Computed values

Hf3S2Se8V2 [P3m1] was studied in PBE+D3(BJ), where its volume equals 22 Å³ per atom.